DFT results

r2SCAN+rVV10 on rev-vdW-DF2 geometries predicts that an ordered monolayer of the sulfonic acid C6H6O3S (R-SO3H → RSO3* + ½ H2, R = phenyl) on bare Rh(111) (remark: not checked against measurements; a small difference, which magnifies errors) has a reaction energy per additional molecule as coverage goes from 3.22 to 4.02 nm⁻² (negative if favourable) of -2.4 eV and a reaction energy per additional molecule as coverage goes from 4.02 to 4.60 nm⁻² (negative if favourable) of -1.7 eV.